Calculated properties

When NiMn2Cl6 [C2/m] is calculated with DFT (PBE), the maximum local magnetic moment is 4.25 Bohr magnetons and the net magnetization is 0.00 T. We ran r2SCAN+rVV10 on Rb2PtBr5 [P4/mmm] and found that its net magnetization is 0.00 Bohr magnetons per atom. We ran r2SCAN+U+rVV10 on manganese aluminum oxide [Imma] and found that its mass density is 4.19 g cm⁻³. Measurements on MnAl2O4 (spinel, Fd-3m) find a density of 4.03 g/cm³ (X-ray density, from cell of artificial compound). We ran DFT (r2SCAN) on LiUN2 [I41/amd] and found that its bulk modulus B is 161 GPa. We ran r2SCAN+rVV10 on ordered AgIn0.5Al0.5Se2 [I-4] and found that its net magnetization is 0.00 Bohr magnetons per atom. We ran DFT (PBE) on Tl3VSe4 [I-43m] and found that its average volume per atom is 30.9 Å³ per atom. We ran DFT (r2SCAN) on Zn2Be5Se2I10 [P1] and found that its E_f is -0.69 eV per atom. When WSi2N4 [P-6m2] is calculated with DFT (r2SCAN), the net magnetization is 0.00 Bohr magnetons per atom. When Li2MnH5 [Cmcm] is calculated with DFT (PBE), the E_f is -0.21 eV per atom. When La2Al3I12Cl3 [P21] is calculated with DFT (r2SCAN), the average volume per atom is 66.8 Å³ per atom. We ran hybrid DFT (HSE06) on TlMn3O6 [Cm] and found that its computed direct band gap is 2.15 eV. We ran DFT (r2SCAN) on VNi3Al2 [P-3m1] and found that its mass density is 6.56 g cm⁻³, its cohesive energy E_c is 4.79 eV per atom and its density of states at the Fermi level is 0.56 per eV per atom.